{"compound": "Ta4ZnGa", "space_group": "P4/mcc", "method": "DFT-r2SCAN", "number of 5d electrons per tantalum atom in filled states": 4.1, "tantalum 5d band centre (filled states only, Fermi level at zero) [eV]": -2.01, "number of 3d electrons per zinc atom in filled states": 9.9, "zinc 3d band centre (filled states only, Fermi level at zero) [eV]": -7.45, "number of 4s electrons per gallium atom in filled states": 1.0, "gallium 4s band centre (filled states only, Fermi level at zero) [eV]": -7.53}
{"compound": "Ti4Ta2In3N3", "space_group": "C2/c", "method": "DFT-r2SCAN", "number of 5p electrons per indium atom in filled states": 2.3, "indium 5p band centre (filled states only, Fermi level at zero) [eV]": -3.64, "number of 2p electrons per nitrogen atom in filled states": 4.1, "nitrogen 2p band centre (filled states only, Fermi level at zero) [eV]": -6.30}
{"compound": "Ni2SnTe", "space_group": "P-6m2", "method": "DFT-r2SCAN", "number of 3d electrons per nickel atom in filled states": 8.9, "nickel 3d band centre (filled states only, Fermi level at zero) [eV]": -2.07, "number of 5s electrons per tin atom in filled states": 1.6, "tin 5s band centre (filled states only, Fermi level at zero) [eV]": -7.76, "number of 5p electrons per tin atom in filled states": 2.7, "tin 5p band centre (filled states only, Fermi level at zero) [eV]": -3.66}
{"compound": "Mg2In3Sn", "space_group": "Fmmm", "method": "DFT-r2SCAN", "number of 5p electrons per tin atom in filled states": 3.0, "tin 5p band centre (filled states only, Fermi level at zero) [eV]": -2.87}
{"compound": "NiRuCuSi", "space_group": "F-43m", "method": "DFT-r2SCAN", "number of 3p electrons per silicon atom in filled states": 2.9, "silicon 3p band centre (filled states only, Fermi level at zero) [eV]": -4.79}
{"compound": "BaLaZrN3", "space_group": "P21/m", "method": "DFT-r2SCAN", "number of 5p electrons per barium atom in filled states": 5.9, "Ba 5p-band center vs. VBM (occupied states) [eV]": -12.57, "number of 5d electrons per lanthanum atom in filled states": 1.6, "La 5d-band center vs. VBM (occupied states) [eV]": -1.99, "number of 4f electrons per lanthanum atom in filled states": 0.2, "La 4f-band center vs. VBM (occupied states) [eV]": -1.34}
{"compound": "C7H6N2S", "space_group": "P21/m", "method": "r2SCAN+rVV10", "number of 2p electrons per carbon atom in filled states": 2.7, "C 2p-band center vs. VBM (occupied states) [eV]": -5.17, "number of 1s electrons per hydrogen atom in filled states": 0.6, "H 1s-band center vs. VBM (occupied states) [eV]": -6.52, "number of 2p electrons per nitrogen atom in filled states": 3.5, "N 2p-band center vs. VBM (occupied states) [eV]": -6.53}
{"compound": "Na2ZnCl4", "space_group": "Pnma", "method": "DFT-r2SCAN", "number of 3d electrons per zinc atom in filled states": 10, "Zn 3d-band center vs. VBM (occupied states) [eV]": -4.57, "number of 3p electrons per chlorine atom in filled states": 5.7, "Cl 3p-band center vs. VBM (occupied states) [eV]": -1.01}
{"compound": "La2Zn4GaGe3", "space_group": "P-4m2", "method": "DFT-r2SCAN", "number of 5d electrons per lanthanum atom in filled states": 2.3, "lanthanum 5d band centre (filled states only, Fermi level at zero) [eV]": -3.22, "number of 4f electrons per lanthanum atom in filled states": 0.2, "lanthanum 4f band centre (filled states only, Fermi level at zero) [eV]": -1.78, "number of 3d electrons per zinc atom in filled states": 9.9, "zinc 3d band centre (filled states only, Fermi level at zero) [eV]": -8.17}
{"compound": "Hf2Nb2Ru", "space_group": "I4/mmm", "method": "DFT-r2SCAN", "number of 5d electrons per hafnium atom in filled states": 2.9, "hafnium 5d band centre (filled states only, Fermi level at zero) [eV]": -2.08, "number of 4d electrons per niobium atom in filled states": 4.3, "niobium 4d band centre (filled states only, Fermi level at zero) [eV]": -1.56, "number of 4d electrons per ruthenium atom in filled states": 7.4, "ruthenium 4d band centre (filled states only, Fermi level at zero) [eV]": -2.50}
{"compound": "V2CoAl", "space_group": "I4/mmm", "method": "DFT-r2SCAN", "number of 3d electrons per vanadium atom in filled states": 4.0, "vanadium 3d band centre (filled states only, Fermi level at zero) [eV]": -1.64, "number of 3d electrons per cobalt atom in filled states": 7.9, "cobalt 3d band centre (filled states only, Fermi level at zero) [eV]": -2.22, "number of 3p electrons per aluminum atom in filled states": 2.6, "aluminum 3p band centre (filled states only, Fermi level at zero) [eV]": -3.17}
{"compound": "BaRh2B2N", "space_group": "I4/mmm", "method": "DFT-r2SCAN", "number of 5p electrons per barium atom in filled states": 5.8, "barium 5p band centre (filled states only, Fermi level at zero) [eV]": -12.32, "number of 4d electrons per rhodium atom in filled states": 8.3, "rhodium 4d band centre (filled states only, Fermi level at zero) [eV]": -2.13, "number of 2p electrons per boron atom in filled states": 2.1, "boron 2p band centre (filled states only, Fermi level at zero) [eV]": -4.19}
{"compound": "MgAg4Zn4", "space_group": "I4/mmm", "method": "DFT-r2SCAN", "number of 4d electrons per silver atom in filled states": 9.9, "silver 4d band centre (filled states only, Fermi level at zero) [eV]": -5.36, "number of 3d electrons per zinc atom in filled states": 10, "zinc 3d band centre (filled states only, Fermi level at zero) [eV]": -7.77}
{"compound": "Rb3KU2Te6", "space_group": "C2/m", "method": "r2SCAN+rVV10", "number of 4p electrons per rubidium atom in filled states": 6.0, "Rb 4p-band center vs. VBM (occupied states) [eV]": -11.35, "number of 3p electrons per potassium atom in filled states": 6.0, "K 3p-band center vs. VBM (occupied states) [eV]": -13.49, "number of 6d electrons per uranium atom in filled states": 2.4, "number of 5f electrons per uranium atom in filled states": 2.9}
{"compound": "Mg2RuGe2", "space_group": "C2/m", "method": "DFT-r2SCAN", "number of 4d electrons per ruthenium atom in filled states": 7.7, "ruthenium 4d band centre (filled states only, Fermi level at zero) [eV]": -2.40, "number of 4s electrons per germanium atom in filled states": 1.5, "germanium 4s band centre (filled states only, Fermi level at zero) [eV]": -8.98, "number of 4p electrons per germanium atom in filled states": 3.4, "germanium 4p band centre (filled states only, Fermi level at zero) [eV]": -3.40}
{"compound": "Na2CuHgBr6", "space_group": "P1", "method": "r2SCAN+U+rVV10", "number of 3d electrons per copper atom in filled states": 9.5, "Cu 3d-band center vs. VBM (occupied states) [eV]": -3.31, "number of 5d electrons per mercury atom in filled states": 9.9, "Hg 5d-band center vs. VBM (occupied states) [eV]": -5.96, "number of 4p electrons per bromine atom in filled states": 5.6, "Br 4p-band center vs. VBM (occupied states) [eV]": -1.68}
{"compound": "SrYIn", "space_group": "P4/nmm", "method": "DFT-r2SCAN", "number of 4d electrons per yttrium atom in filled states": 1.9, "yttrium 4d band centre (filled states only, Fermi level at zero) [eV]": -1.35, "number of 5s electrons per indium atom in filled states": 1.4, "indium 5s band centre (filled states only, Fermi level at zero) [eV]": -5.35, "number of 5p electrons per indium atom in filled states": 3.2, "indium 5p band centre (filled states only, Fermi level at zero) [eV]": -1.11}
{"compound": "Fe3Co4Ir", "space_group": "P4/mmm", "method": "DFT-r2SCAN", "number of 3d electrons per iron atom in filled states": 6.6, "iron 3d band centre (filled states only, Fermi level at zero) [eV]": -3.45, "number of 3d electrons per cobalt atom in filled states": 7.7, "cobalt 3d band centre (filled states only, Fermi level at zero) [eV]": -3.05, "number of 5d electrons per iridium atom in filled states": 8.1, "iridium 5d band centre (filled states only, Fermi level at zero) [eV]": -3.71}
{"compound": "Co3B", "space_group": "Cmcm", "method": "DFT-r2SCAN", "number of 3d electrons per cobalt atom in filled states": 7.8, "cobalt 3d band centre (filled states only, Fermi level at zero) [eV]": -2.78, "number of 2p electrons per boron atom in filled states": 2.8, "boron 2p band centre (filled states only, Fermi level at zero) [eV]": -5.05}
{"compound": "Au8In2Si", "space_group": "Cm", "method": "DFT-r2SCAN", "number of 3p electrons per silicon atom in filled states": 2.9, "silicon 3p band centre (filled states only, Fermi level at zero) [eV]": -4.63}
{"compound": "Pd6Cu5Sb", "space_group": "Cmmm", "method": "DFT-r2SCAN", "number of 4d electrons per palladium atom in filled states": 9.4, "palladium 4d band centre (filled states only, Fermi level at zero) [eV]": -3.04, "number of 3d electrons per copper atom in filled states": 9.8, "copper 3d band centre (filled states only, Fermi level at zero) [eV]": -2.26, "number of 5s electrons per antimony atom in filled states": 1.5, "antimony 5s band centre (filled states only, Fermi level at zero) [eV]": -10.52}
{"compound": "tetragonal CaTiO3 perovskite", "method": "DFT-r2SCAN", "number of 3d electrons per titanium atom in filled states": 2.0, "Ti 3d-band center vs. VBM (occupied states) [eV]": -3.23, "number of 2p electrons per oxygen atom in filled states": 5.1, "O 2p-band center vs. VBM (occupied states) [eV]": -2.14}
{"compound": "C6H6MnN4S2", "space_group": "P21/c", "method": "r2SCAN+rVV10", "number of 1s electrons per hydrogen atom in filled states": 0.6, "H 1s-band center vs. VBM (occupied states) [eV]": -6.51, "number of 3p electrons per sulfur atom in filled states": 4.3, "S 3p-band center vs. VBM (occupied states) [eV]": -2.62}
{"compound": "PdSc6S4", "space_group": "Cmcm", "method": "DFT-r2SCAN", "number of 4d electrons per palladium atom in filled states": 9.2, "palladium 4d band centre (filled states only, Fermi level at zero) [eV]": -3.50, "number of 3d electrons per scandium atom in filled states": 1.9, "scandium 3d band centre (filled states only, Fermi level at zero) [eV]": -2.80, "number of 3p electrons per sulfur atom in filled states": 4.8, "sulfur 3p band centre (filled states only, Fermi level at zero) [eV]": -5.55}
{"compound": "K5Pu3O12", "space_group": "P-62m", "method": "r2SCAN+U", "number of 3p electrons per potassium atom in filled states": 6.0, "potassium 3p band centre (filled states only, Fermi level at zero) [eV]": -12.82, "number of 6d electrons per plutonium atom in filled states": 1.6, "plutonium 6d band centre (filled states only, Fermi level at zero) [eV]": -4.27, "number of 5f electrons per plutonium atom in filled states": 4.7, "plutonium 5f band centre (filled states only, Fermi level at zero) [eV]": -2.87}
{"compound": "GaGe2Bi", "space_group": "I-42d", "method": "r2SCAN+rVV10", "number of 4s electrons per gallium atom in filled states": 1.1, "gallium 4s band centre (filled states only, Fermi level at zero) [eV]": -7.29, "number of 4p electrons per gallium atom in filled states": 2.1, "gallium 4p band centre (filled states only, Fermi level at zero) [eV]": -4.02, "number of 4s electrons per germanium atom in filled states": 1.4, "germanium 4s band centre (filled states only, Fermi level at zero) [eV]": -8.81}
{"compound": "Gd2ZrO5", "space_group": "Cmcm", "method": "DFT-r2SCAN", "number of 2p electrons per oxygen atom in filled states": 4.9, "O 2p-band center vs. VBM (occupied states) [eV]": -1.74}
{"compound": "C7H5N3O", "space_group": "P21/c", "method": "r2SCAN+rVV10", "number of 2p electrons per carbon atom in filled states": 2.7, "C 2p-band center vs. VBM (occupied states) [eV]": -4.75, "number of 1s electrons per hydrogen atom in filled states": 0.6, "H 1s-band center vs. VBM (occupied states) [eV]": -5.74, "number of 2p electrons per oxygen atom in filled states": 4.4, "O 2p-band center vs. VBM (occupied states) [eV]": -4.05}
{"compound": "CeNi5In", "space_group": "P63/mmc", "method": "DFT-r2SCAN", "number of 5d electrons per cerium atom in filled states": 2.8, "cerium 5d band centre (filled states only, Fermi level at zero) [eV]": -2.95, "number of 4f electrons per cerium atom in filled states": 1.1, "cerium 4f band centre (filled states only, Fermi level at zero) [eV]": -0.89, "number of 3d electrons per nickel atom in filled states": 8.8, "nickel 3d band centre (filled states only, Fermi level at zero) [eV]": -1.93}
{"compound": "Ti2BiSb", "space_group": "Pbcm", "method": "DFT-r2SCAN", "number of 5s electrons per antimony atom in filled states": 1.6, "antimony 5s band centre (filled states only, Fermi level at zero) [eV]": -9.92, "number of 5p electrons per antimony atom in filled states": 3.8, "antimony 5p band centre (filled states only, Fermi level at zero) [eV]": -3.20}
{"compound": "AgAu5Sn6", "space_group": "C2/m", "method": "DFT-r2SCAN", "number of 5p electrons per tin atom in filled states": 2.6, "tin 5p band centre (filled states only, Fermi level at zero) [eV]": -3.44}
{"compound": "In5Sn2Bi5", "space_group": "C2/m", "method": "r2SCAN+rVV10", "number of 5s electrons per indium atom in filled states": 1.5, "indium 5s band centre (filled states only, Fermi level at zero) [eV]": -4.44, "number of 5p electrons per indium atom in filled states": 1.6, "number of 5s electrons per tin atom in filled states": 1.6, "tin 5s band centre (filled states only, Fermi level at zero) [eV]": -6.60, "number of 5p electrons per tin atom in filled states": 2.3}